Simulation summary

Compound  Space group  Method  CIELAB lightness L*  a*  b* value  CIELAB chroma C*
Zn5Ag2Ir  No. 139  r²SCAN  80  4  10  11
ZnZrSc2  No. 44  r²SCAN  79  0.00  -1  1
ZnAu2RhSc4  No. 166  r²SCAN  70  7  7  10
Ni3MgLa2As4  No. 115  r²SCAN  74  -2  2  3
Mn2K3O8  No. 166  r2SCAN+U  53  -4  10  11
La5PtIn2  Pbam  r²SCAN  80  -2  5  5
Sr2IrPdN  P4/mmm  r²SCAN  75  0.00  -3  3
Sn3Ti2Zr3  No. 193  r²SCAN  78  3  6  7
In5Mg6Sb  No. 10  r²SCAN  91  -1  -1  2
ZrSc2YO  No. 123  r²SCAN  75  4  0.00  4
ScSe  No. 194  r²SCAN  68  -8  17  19
Bi2Rh2Ba  No. 11  r2SCAN+rVV10  75  1  14  14
GaAg3Mg2  No. 65  r²SCAN  87  2  -1  2
PdSrBa3  No. 221  r²SCAN  79  6  24  24
pyrite-type SiP2  Pa-3  r²SCAN  75  0.00  -2  2
PbY3C  No. 221  r²SCAN  73  0.00  7  7
Zn2Pd2MgLa  No. 164  r²SCAN  81  3  14  15
PdRh2MgB  No. 123  r²SCAN  81  1  -1  2
Er5Si3  No. 193  r²SCAN  74  4  -2  4
Y2Pd2Al  C2/c  r²SCAN  81  -1  15  15
Ga2IrLa5  No. 55  r²SCAN  79  -2  8  8
Y5GeBi4  No. 87  r2SCAN+rVV10  65  2  -3  4
Nb3RhSe6  No. 182  r²SCAN  69  0.00  0.00  1
NiTaB  No. 63  r²SCAN  78  0.00  1  1
Ni2GaAl3  P-4m2  r²SCAN  77  11  14  18
Zn3Zr3N  No. 227  r²SCAN  75  -2  13  13
Sc3Pt2Au  P4/mmm  r²SCAN  73  4  38  39
InRh5Zr2B2  No. 127  r²SCAN  76  5  3  6
RhNi2Ge  No. 69  r²SCAN  83  -1  3  3
SnNb4C2S  No. 187  r²SCAN  79  2  12  12
Sn2Cu5Ti  No. 123  r²SCAN  81  0.00  1  1
La3PdPt2In3  P-62m  r²SCAN  77  2  9  9